{"formula": "clean rutile TiO2(110)", "case": "surface Ti atom (bonded to 5 O, and to N of the adsorbate; 0.7 Å below the adsorbate-free surface's top heavy atom) beside the adsorbed product of the step SiH3(NiPr2) → SiH3* + NiPr2*, 0.87 nm⁻² coverage", "xc": "r2SCAN+rVV10", "remark": "the product may have lower forms", "minimum Ti–O bond length [Å]": 1.96, "maximum Ti–O bond length [Å]": 2.53, "d(Ti–N_ads) [Å]": 1.88}
{"formula": "amorphous Ta2O5 with 4.7 OH groups/nm²", "case": "Ti atom (in C6H15O3Ti; bonded to 3 O, and to 3 O of the surface) of the adsorbed product of the step O-Ti(OiPr)3* + H2O → O-Ti(OH)(OiPr)2* + iPrOH (earlier: Ti(OiPr)4 binds at O-H and loses OiPr as iPrOH), 0.79 nm⁻² coverage", "xc": "r2SCAN+rVV10", "remark": "one small patch, and a learned potential made the glass; the surface is metastable, as it has a lower form; the product may have lower forms", "minimum Ti–O bond length [Å]": 1.82, "maximum Ti–O bond length [Å]": 1.83, "shortest adsorbate–surface Ti–O distance [Å]": 2.10, "longest Ti–O(surf) bond length [Å]": 2.27, "vertical position with respect to the top non-H surface atom prior to adsorption [Å]": -0.5}